DFT results

Task: estimate the DFT (r2SCAN) result for CaAgSn2S4 (space group P2/m).
Answer: states at the Fermi level per eV per atom of its element (Ag 4d) 0.080, states at the Fermi level per eV per atom of its element (Ca 3d) 0.062, states at the Fermi level per eV per atom of its element (Sn 5s) 0.25, states at the Fermi level per eV per atom of its element (Sn 5p) 0.023 and states at the Fermi level per eV per atom of its element (S 3p) 0.25